compound	symmetry	case	theory	remark	result	experimental value
InTe	-	2D sheet, parallel-stacked bilayer, Te on top of In	r2SCAN+rVV10	-	calculated smallest direct gap 1.444 eV	-
FeMnB<sub>2</sub>	Pmc2<sub>1</sub>, orthorhombic	-	GGA-PBEsol	-	density of states within about 0.4 eV of the Fermi level 0.596 states/eV per atom; spin polarisation near the Fermi level -39.67 %; largest spin moment on one atom 1.685 μB	-
Mg<sub>3</sub>Sb<sub>2</sub>As<sub>4</sub>	P-43m, cubic	-	r2SCAN+SOC	-	density of states within about 0.4 eV of the Fermi level 0.233 states/eV per atom	-
InGaNAs	Pmm2, orthorhombic	-	GGA-PBEsol	-	volume 19 Å³ per atom	-
Hf<sub>2</sub>ZrSnH<sub>8</sub>	R-3m, rhombohedral	2/2 superlattice	PET-MAD-S 1.6 (machine-learned potential)	-	energy of formation -0.2 eV per atom	-
NiPdGeSi	Pm, monoclinic	1/1 superlattice	GGA-PBE	-	energy of formation -0.4 eV per atom	-
ordered Zr<sub>0.5</sub>Ti<sub>0.5</sub>Si	P2<sub>1</sub>/m, monoclinic	2/2 superlattice	PET-OMat-S (machine-learned potential)	-	volume 16 Å³ per atom	-
WGeSi	Cmcm, orthorhombic	-	GGA-PBEsol	-	density of states within about 0.4 eV of the Fermi level 0.189 states/eV per atom	-
CoNiCu<sub>2</sub>Al<sub>4</sub>	P4/mmm, tetragonal	1/1 superlattice	GGA-PBE	-	net moment 0.1 μB per atom	-
Ta<sub>2</sub>NbCrP<sub>4</sub>	Pmm2, orthorhombic	1/1 superlattice	PET-OMat-S (machine-learned potential)	-	bulk modulus 185 GPa	-
ZrS<sub>2</sub>	-	2D sheet	rSCAN	-	electron affinity 5.4 eV	-
PbBrCl	P-42<sub>1</sub>m, tetragonal	2/2 superlattice	GGA-PBE	-	hole mass (harmonic mean over directions) 1.237 m_e	-
CoNiSi<sub>2</sub>	Pmm2, orthorhombic	-	DFT-LDA	doubtful: it includes the strain energy of another functional's geometry	energy of formation -0.6 eV per atom	-
SnGeSeS	Pm, monoclinic	1/1 superlattice	GGA-PBE	-	volume 24 Å³ per atom	-
PdPtGe2	P21/c	2 + 2 superlattice	GGA-PBE	-	density 11.10 g/cm³; mean distance to the nearest neighbour 2.514 Å; lattice constant a 7.360 Å; lattice constant b 6.246 Å; lattice constant c 5.818 Å; β of the conventional cell 90.09 °	-
BaSrTiSnO<sub>6</sub>	P4/mmm, tetragonal	2/2 superlattice	GGA-PBEsol	-	energy of formation -2.7 eV per atom	-
Co<sub>2</sub>Ni<sub>2</sub>SiGe<sub>3</sub>	Pm, monoclinic	1/1 superlattice	GGA-PBEsol	-	density of states within about 0.4 eV of the Fermi level 0.419 states/eV per atom	-
TaC	P6<sub>3</sub>mc, hexagonal	-	PBEsol+SOC	-	density of states within about 0.4 eV of the Fermi level 0.358 states/eV per atom	-
AgAlSeS	I2<sub>1</sub>2<sub>1</sub>2<sub>1</sub>, orthorhombic	1/1 superlattice	GGA-PBEsol	-	mean distance from S to its 4 nearest neighbours 2.390 Å	-
MnSTe	P2/m, monoclinic	-	DFT-LDA	-	net moment 0.9 μB per atom	-
ordered AlAs<sub>0.5</sub>P<sub>0.5</sub>	Pmmm, orthorhombic	3/3 superlattice	PET-OMAD-S (machine-learned potential)	-	bulk modulus 94 GPa	-
Fe2CoPt	Pmmm	-	GGA-PBEsol	-	density of states within about 0.4 eV of the Fermi level 1.080 states/eV per atom; spin polarisation near the Fermi level -39.04 %; largest spin moment on one atom 2.659 μB	-
TaNbS2Te2	P3m1	-	r2SCAN+D3(BJ)	-	energy of formation -0.8 eV per atom	-
SrS<sub>2</sub>	I4/mmm, tetragonal	-	GGA-PBEsol	-	energy of formation -1.3 eV per atom	-
rhombohedral perovskite LaAlO<sub>3</sub>	-	-	BLYP	-	calculated band gap 3.9 eV	band gap 5.6 eV (perovskite)
ordered Si<sub>0.5</sub>Ge<sub>0.5</sub>S<sub>2</sub>	Pccm, orthorhombic	1/1 superlattice	DFT-LDA	-	volume 23 Å³ per atom	-
YNbO<sub>4</sub>	P2<sub>1</sub>, monoclinic	-	GGA-PBE	-	mean distance from Nb to its 7 nearest neighbours 2.085 Å	-
Ag<sub>2</sub>PdSn	Pmn2<sub>1</sub>, orthorhombic	-	PET-OMat-S (machine-learned potential)	-	energy of formation -0.2 eV per atom	-
GeBiSbSe<sub>4</sub>	-	2D sheet, 2L, θ = 0°, Se aligned over a deeper Se atom	rev-vdW-DF2	doubtful	work function 4.8 eV	-
MoTeSe	R3m, rhombohedral	-	LDA (VWN)	-	mean electron mass 0.49 electron masses	-
BiSbSeTe2	-	sheet	PBE+D3	doubtful	ionization potential 5.8 eV	-
HfZrS<sub>2</sub>Se<sub>2</sub>	P3m1, trigonal	1/1 superlattice	PBE+D3(BJ)	-	bulk modulus 38 GPa	-